First-principles data

According to r2SCAN, a Ga atom (neighbours O at 1.82, 1.85 and 1.90 Å; nearest metal Ga at 3.11 Å; 1.86 Å from the defect) with the most spin in its sphere at an O vacancy (charge +1; the missing O was bonded to 1 Ga and 3 Zn; nearest metals Ga at 1.9 Å, Zn at 2.1 Å, Zn at 2.8 Å, Zn at 3.1 Å and Ga at 3.3 Å) in a-InGaZnO4 (cooling rate 3 K/ps) (remark: not checked against measurements; a learned potential made the glass; it may ionize in a larger cell; this method's Ga and In couplings were 30 to 70% too small in two measured radicals; the isotropic part lacks core polarization; this form is never the stable one in HSE06) has an isotropic ⁶⁹Ga hyperfine interaction A_iso of 2176 MHz, a principal ⁶⁹Ga hyperfine coupling constant of smallest magnitude of 2104 MHz, a ⁶⁹Ga hyperfine principal value (intermediate in magnitude) of 2105 MHz and a ⁶⁹Ga hyperfine tensor eigenvalue of greatest magnitude of 2319 MHz.
According to HSE06 on r²SCAN geometries, an O atom (bonded to 2 Ga and 2 Zn; to 2 Ga and 1 Zn without the defect; 3.64 Å from the defect) at an O vacancy holding one H (charge -1; as H on metal; the missing O was bonded to 1 In, 1 Ga and 1 Zn; nearest metals In at 2.0 Å, Zn at 2.1 Å, Ga at 2.6 Å, Ga at 3.2 Å and Zn at 3.5 Å) in amorphous In-Ga-Zn-O (In:Ga:Zn = 1:2:1) (remark: such values missed their lab check; a learned potential made the glass; metals trap two of the electrons, and in HSE06 such forms are almost never as stable as charge +1; includes a lasting rearrangement of the glass) has an electric quadrupole coupling constant C_Q of the O-17 nucleus of -2.58 MHz.
According to r2SCAN, interstitial H near the interfaces of the ZrO2/SiO2 stack on Si(001) (1.7 Å into the amorphous SiO2 from interface 1, the upper (001) face of Si against SiO2, bonded to 1 O at charge +1, bonded to 1 Si at charge -1, Fermi level at the VBM of Si, against H2 molecules) (remark: one site in one model; not converged with the cell's size; its depth differs with its charge; not checked against measurements) has a ΔE_f, charge state -1 of 1.45 eV.
According to scalar-relativistic r²SCAN, an isolated pair of neutral Se and Ru atoms (lowest electronic state found, classical scattering by the repulsive part of the potential, by centre-of-mass energy) (remark: not checked against measurements) has a σ_MT(E = 100 eV) of 4.44 Å², a σ_MT(E = 300 eV) of 2.89 Å², a σ_MT(E = 1000 eV) of 1.56 Å² and a σ_MT(E = 3000 eV) of 0.829 Å².